We ran HSE06 on wurtzite GaN co-doped with Be (12.5% of cation sites) and Ge (12.5% of cation sites) (stress-free, one quasi-random Ga36Be6Ge6N48 cell) (remark: the same calculation in r2SCAN+rVV10 missed its lab check) and found that its ε∞ perpendicular to c is 5.06 and its high-frequency relative permittivity ε∞ along c is 5.23.